Formula  Space group  System  Method  Result  lab value
S₂SnZn  P4̄m2, tetragonal  -  r²SCAN  theoretical direct gap E_g,dir 1.355 eV  -
beta-cristobalite silica  I4̄2d, tetragonal  under biaxial strain of -3% in the (110) plane  GGA-PBEsol  Voigt–Reuss–Hill shear modulus 25.86 GPa; E_Hill 58.78 GPa; total energy per atom referenced to zero strain 7.472 meV atom⁻¹; average in-plane stress (tensile positive) -2.511 GPa; Poisson's ratio (Voigt–Reuss–Hill average) 0.137  unstrained SiO2 (amorphous): shear modulus 32 GPa (293 K), Young's modulus 70 GPa (293 K); unstrained SiO2 (amorphous, vitreous): Poisson's ratio 0.17 (298 K)